DFT results

Within r²SCAN, a free-standing 2.32 nm thick (110) film of RuAl (Pm-3m) (11 atomic layers) (remark: magnetic here, unlike the bulk, perhaps spuriously; functionals differ widely on its moments) is found to have a N(E_F) of 0.776 states/(eV atom).
Randomly placed Ge atoms on Si sites in MoSi2 (I4/mmm) (3.2 per 100 lattice sites, or 5% of the Si sites) was studied in PBEsol, where its N(E_F) equals 0.086 states/(eV atom).
Within PBEsol, random substitution of tungsten by phosphorus in W (Im-3m) (12.0 for every 100 atomic sites of the perfect crystal) is found to have a N(E_F) of 0.49 states/(eV atom).
Within PBEsol, C atoms randomly occupying interstitial sites in TiSi2 (Fddd) (2.9 for every 100 atomic sites of the perfect crystal) is found to have a N(E_F) of 0.31 states/(eV atom).
A free-standing wire, 0.75 nm across and running along [100], of Cu (Fm-3m) (14 atoms per period) was studied in r²SCAN, where its N(E_F) equals 0.421 states/(eV atom).
Within PBEsol on rescaled r2SCAN geometries, a free-standing 0.97 nm diameter [110] nanowire of Ir (Fm-3m) (14 atoms per repeat) (remark: functionals differ widely on its moments) is found to have a N(E_F) of 1.73 states/(eV atom).
A free-standing wire, 0.8 nm across and running along [100], of Al3Sc (Pm-3m) (12 atoms/cell, cell formula Al9Sc3) was studied in PBEsol on rescaled r2SCAN geometries, where its N(E_F) equals 1.01 states/(eV atom).
Within PBEsol, amorphous Ti5Si3 (melt-quenched) (remark: a learned potential made the glass) is found to have an electronic density of states at the Fermi energy of 0.88 states/(eV atom) and an energy above the P63/mcm crystal of 0.278 eV/atom.
A freestanding (100) thin film (t = 0.72 nm) of NiAl (Pm-3m) (5 atomic layers, Al-terminated on both sides, ordered O adlayer of 6.1 atoms/nm² on the top surface) was studied in RPBE on rescaled r2SCAN geometries, where its Fermi-level DOS normalized per conductor atom equals 0.617 states/(eV atom).
Within RPBE on rescaled r2SCAN geometries, a free-standing 0.67 nm thick (010) film of NiSi (Pnma) (4 atomic layers, with 3.5 N atoms/nm² adsorbed in an ordered layer on the top face) is found to have a Fermi-level DOS normalized per conductor atom of 0.336 states/(eV atom).
Within PBEsol on rescaled r2SCAN geometries, a free-standing wire, 0.81 nm across and running along [110], of Rh (Fm-3m) (10 atoms per period) (remark: functionals differ widely on its moments) is found to have a N(E_F) of 2.01 states/(eV atom).
A freestanding (111) thin film (t = 1.23 nm) of CoSi2 (Fm-3m) (atomic layers: 12, termination: Si on Co (both surfaces), as-cut outer layer spacing: 0.77 Å, adsorbate: Cl (ordered, top surface), coverage: 8.2 atoms/nm²) was studied in PBEsol on rescaled r2SCAN geometries, where its Fermi-level DOS normalized per conductor atom equals 0.409 states/(eV atom).
Within PBEsol + non-self-consistent spin-orbit coupling on rescaled r2SCAN geometries, a free-standing 1.11 nm thick (100) film of IrSi (Pnma) (12 atomic layers, both faces Si-terminated and cut 1.00 Å above the next Ir layer) is found to have a N(E_F) of 0.612 states/(eV atom).
A freestanding (110) thin film (t = 0.64 nm) of IrAl (Pm-3m) (slab of 3 atomic layers, ordered H adlayer (7.9 atoms/nm²) on the top surface) was studied in RPBE on rescaled r2SCAN geometries, where its Fermi-level DOS normalized per conductor atom equals 0.564 states/(eV atom).
Within r²SCAN, a freestanding (0001) thin film (t = 4.97 nm) of WC (P-6m2) (35 atomic planes thick, tungsten outermost on each side) is found to have a N(E_F) of 0.152 states/(eV atom).
Randomly placed Si atoms on W sites in W2N (I41/amd) (6.2 per 100 lattice sites, or 9% of the W sites) was studied in LDA on PBEsol geometries (remark: many defects may have changed form on relaxing), where its N(E_F) equals 0.45 states/(eV atom).
A freestanding (110) thin film (t = 1.2 nm) of CoAl (Pm-3m) (slab of 6 atomic layers, ordered Cl adlayer (8.9 atoms/nm²) on the top surface) was studied in r2SCAN on rescaled PBEsol geometries, where its Fermi-level DOS normalized per conductor atom equals 0.440 states/(eV atom).
Within PBEsol, randomly placed H atoms on N sites in Mo2N (I41/amd) (12.0 per 100 lattice sites, or 36% of the N sites) (remark: the perfect host distorts too; even the perfect host changes shape in PBEsol, so it may not keep this structure) is found to have a N(E_F) of 0.53 states/(eV atom).
A free-standing wire, 0.46 nm across and running along [100], of WSi2 (I4/mmm) (4 atoms/cell, cell formula W2Si2) was studied in RPBE on rescaled r2SCAN geometries (remark: the relaxation wasn't fully converged; functionals differ widely on its moments), where its N(E_F) equals 0.727 states/(eV atom).
Within LDA on PBEsol geometries, a random distribution of nitrogen vacancies in TiN (Fm-3m) (c = 2.9/100 per lattice site, or 6% relative to N sites only) is found to have a N(E_F) of 0.40 states/(eV atom).
A free-standing wire, 0.75 nm across and running along [2-1-10], of TaN (P-6m2) (12 atoms/cell, cell formula Ta6N6) was studied in RPBE on rescaled r2SCAN geometries (remark: functionals differ widely on its moments), where its N(E_F) equals 0.655 states/(eV atom).
Random substitution of silicon by germanium in NiSi2 (Fm-3m) (c = 2.9/100 per lattice site, or 4% relative to Si sites only) was studied in r2SCAN on PBEsol geometries, where its N(E_F) equals 0.27 states/(eV atom).
A free-standing 0.65 nm thick (11-20) film of MoP (P-6m2) (4 atomic layers) was studied in r²SCAN, where its N(E_F) equals 0.580 states/(eV atom).
Within PBEsol on rescaled r2SCAN geometries, a freestanding (110) thin film (t = 1.12 nm) of Mo (Im-3m) (slab of 5 atomic layers, ordered Cl adlayer (7.1 atoms/nm²) on the top surface) is found to have a Fermi-level DOS normalized per conductor atom of 0.686 states/(eV atom).